{"formula": "Ca at the Σ5 symmetric tilt grain boundary with [001] tilt axis and (210) GB plane in bcc Mo", "case": "solute at the Mo site with the most free volume, 1 atom per 0.89 nm²", "xc": "r2SCAN", "remark": "this method missed its lab check", "segregation energy from substitutional solution in bulk molybdenum (negative when the solute is bound) [eV]": -1.54}